Simulation summary

Q: What does r²SCAN give for tetragonal CoAl2 [I4/mmm, #139]?
A: The nearest neighbours (Co–Al) is 2.50 Å.

Q: What does r²SCAN give for monoclinic LaGa3 [C2/m, #12]?
A: The mean Bader charge (La) is 1.40 e and the mean Bader charge (Ga) is -0.47 e.

Q: What does r²SCAN give for tetragonal Rh3SnB [I4/mcm, #140]?
A: The nearest neighbours (Rh–B) is 2.08 Å and the nearest neighbours (Rh–Sn) is 2.63 Å.

Q: What does r²SCAN give for tetragonal Sr2Rh4ZnGa3 [P-4m2, #115]?
A: The energy of formation is -0.67 eV/atom.

Task: estimate the r²SCAN result for tetragonal Hf3ZrRh2 [P4mm, #99].
Answer: shear modulus 60.1 GPa, Young's modulus 159 GPa, Poisson ratio 0.33, density 12.3 g/cm³, hydrostatic bulk modulus 152 GPa and universal anisotropy index 0.22

Q: What does r2SCAN+rVV10 give for tetragonal Cu2MnAlTe4 [I-42m, #121]?
A: The bulk modulus is 54 GPa.

Q: What does r2SCAN+rVV10 give for monoclinic CsTlCl4 [P21/c, #14]?
A: The nearest neighbours (Tl–Cl) is 2.41 Å and the nearest neighbours (Cs–Cl) is 3.51 Å.

Task: estimate the r²SCAN result for Na3LiZr2O6 [C2/m].
Answer: mean electron mass 1.30 m_e

Task: estimate the r2SCAN+rVV10 result for tetragonal Ga2GeTe [I-42d, #122].
Answer: energy above hull 0.0 meV/atom, cohesive energy 3.38 eV/atom, density 5.39 g/cm³ and formation energy with spin-orbit coupling -0.221 eV/atom

Q: What does r²SCAN give for Ca5AuSi2 [I4/mcm]?
A: The bulk modulus is 43 GPa.

Q: What does HSE give for monoclinic K3Bi2InS6 [C2/m, #12]?
A: The calculated least direct gap is 2.53 eV, the calculated band gap with spin-orbit coupling is 1.94 eV and the calculated least direct gap with spin-orbit coupling is 1.99 eV.

Task: estimate the r2SCAN+rVV10 result for orthorhombic Li2Tl3Br5 [Immm, #71].
Answer: electrons per atom (filled shells, Tl 6s) 1.9, band centre from the valence band top (filled shells, Tl 6s) -3.65 eV, electrons per atom (filled shells, Tl 6p) 0.8, electrons per atom (filled shells, Br 4p) 5.5 and band centre from the valence band top (filled shells, Br 4p) -1.67 eV

Q: What does r²SCAN give for tetragonal Ta3Ga2 [P4/mbm, #127]?
A: The interband ε2 (0.5 eV) is 46, the interband ε2 (0.75 eV) is 39, the interband ε2 (1 eV) is 28, the interband ε2 (1.25 eV) is 26, the interband ε2 (1.5 eV) is 25 and the interband ε2 (2 eV) is 18.

Task: estimate the r²SCAN result for Y2Ni2Cu3 [C2/m].
Answer: resistivity times mean free path along worst axis 28.9 ×10⁻¹⁶ Ω m²

Q: What does r2SCAN+U give for CaZnMn(AsO4)2(OH)·H2O [P1]?
A: The distance to the next valence band of its spin is 0.50 eV.

Q: What does r2SCAN+rVV10 give for trigonal Hf2Te3Se [P-3m1, #164]?
A: The mean Bader charge (Hf) is 1.88 e, the mean Bader charge (Te) is -0.89 e and the mean Bader charge (Se) is -1.09 e.